Calculations on Ir<sub>4</sub>Sb<sub>4</sub>Se<sub>3</sub>S in R3, rhombohedral with HSE06 yield an energy of mixing ΔE<sub>mix</sub> (reference states: IrSbSe and IrSbS, both in space group P213) of 8.694 meV per atom.